Computed values

formula  space group  theory  calculated band gap [eV]
indium aluminum phosphide (InAl$_4$P$_5$)  I-4, no. 82  HSE06  2.35